DFT results

| formula | space group | functional | magnetic moment per atom [μB per atom] |
|---|---|---|---|
| RhAs (rhodium monoarsenide) | F-43m | r2SCAN+rVV10 | 0.00 |